Calculated properties

At the r2SCAN-D4//PBE0-D3(BJ) level, the gas-phase reaction AlH3(PMe3) → AlH3 + PMe3 (remark: this method missed its lab check) shows a BDE_298 of 121.5 kJ/mol.
At the r2SCAN+rVV10 level, polar orthorhombic (Pca21) Hf0.5Zr0.5O2 with Ti on 12.5% of the cation sites (stress-free, one quasi-random Hf14Zr14Ti4O64 cell) shows a mean strain-clamped static permittivity, electronic plus ionic of 27.7, an εaa(0) at fixed strain, a being the long axis of 23.0, an ε22(0), electronic plus ionic, at fixed strain of 30.0 and an ε33^S (static, polar axis c) of 30.2.
According to LAK on r2SCAN geometries, an O atom (neighbours Ga at 1.89 Å (which has 4 O), Zn at 1.98 Å (4 O), Zn at 2.07 Å (4 O), In at 2.24 Å (5 O); 3.23 Å from the defect) at an O vacancy (charge +2; the missing O was bonded to 1 In, 1 Ga and 1 Zn; nearest metals Zn at 2.0 Å, Ga at 2.3 Å, In at 2.5 Å, Ga at 3.1 Å and Ga at 3.3 Å) in non-crystalline InGaZnO4 (remark: such values missed their lab check; a learned potential made the glass) has an electric quadrupole coupling constant C_Q of the O-17 nucleus of -1.79 MHz and a quadrupolar asymmetry of 0.46.
At the DFT (LDA) level, lanthanum and tungsten co-doped tetragonal-phase Hf0.5Zr0.5O2 (P42/nmc), at 12.5% and 6.25% of cation sites, respectively (stress-free, Hf13Zr13La4W2O64 SQS supercell, one configuration) (remark: the same calculation in r2SCAN+rVV10 missed its lab check; the tetragonal cell is distorted, and is tetragonal only on average) shows a mean strain-clamped static permittivity, electronic plus ionic of 38.3, a smallest principal component of the clamped static dielectric tensor of 22.8, an intermediate principal value of the clamped static dielectric tensor of 34.8 and a highest principal component of the static clamped-strain permittivity of 57.2.
At the rev-vdW-DF2 level, SiClF2(ads) on IrSi(011) (b < a < c setting) with outermost Si layer (remark: some starts fell apart, so it may be short-lived) shows a shortest adsorbate-to-substrate Si–Ir bond distance of 2.27 Å, a shortest adsorbate-to-substrate Cl–Si bond distance of 2.37 Å, a longest F-Si bond length in the adsorbate of 1.61 Å and a Si–Cl bond length in the adsorbate of 2.26 Å.
According to DFT (r2SCAN), a Ga atom (bonded to 4 O; 3.91 Å from the defect) at interstitial H (charge -1; as a hydroxyl; nearest metals Zn at 2.4 Å, Zn at 2.6 Å, Zn at 2.6 Å, Ga at 2.7 Å and In at 2.7 Å) in amorphous In-Ga-Zn oxide (In:Ga:Zn = 1:1:4) (remark: not checked against measurements; a learned potential made the glass; the structure isn't a minimum in HSE06; it may ionize in a larger cell; metals trap two of the electrons, and in HSE06 such forms are almost never as stable as charge +1; without the cell's charged background, about 0.2 eV higher per unit of positive charge; with the core hole its sign may differ) has a Ga 1s binding energy shift without final-state effects, relative to the Ga average in the defect-free film of 0.10 eV and an initial-state Ga 1s core-level shift (CLS) from the same atom's binding energy in the pristine structure of 0.07 eV.
At the DFT (r2SCAN) level, an In atom (bonded to 5 O; 3.91 Å from the defect) at interstitial H (charge -1; as a hydroxyl; nearest metals In at 2.8 Å, In at 2.8 Å, In at 2.9 Å, In at 3.0 Å and In at 3.1 Å) in amorphous In-Ga-Zn oxide (In:Ga:Zn = 2:1:1) (remark: not checked against measurements; a learned potential made the glass; it may ionize in a larger cell; metals trap two of the electrons, and in HSE06 such forms are almost never as stable as charge +1; includes a lasting rearrangement of the glass; without the cell's charged background, about 0.2 eV higher per unit of positive charge; with the core hole its sign may differ) shows an In 1s binding energy shift without final-state effects, relative to the In average in the defect-free film of 0.14 eV and an initial-state In 1s core-level shift (CLS) from the same atom's binding energy in the pristine structure of -0.10 eV.
According to RPBE ΔSCF on r2SCAN+rVV10 geometries, an I atom (bonded to 3 Ru of the surface) of reacted HI (split into I (on Ru) and H (on Ru)) on O(2×2)/Ru(0001) surface with hcp-site O at 1/4 ML coverage (θ = 0.99 nm⁻²) (remark: not checked against measurements; other products may be lower) has an I 3d5/2 binding energy plus the adsorbate-free surface's work function minus the 3d5/2 binding energy of I bonded to H in gaseous HI of -2.76 eV.